Simulation summary

crystal, system, theory, remark, emission width at 0 K (electron capture at charge -1) [eV], emission width at 0 K (hole capture at charge -2) [eV]
w-AlN, "complex of a vacant Al site and Sc at the Al position, total magnetic moment 2 μB for q = -1 and 1 μB for q = -2", DD-r2SCAN, such values missed their lab check, 0.55, 0.54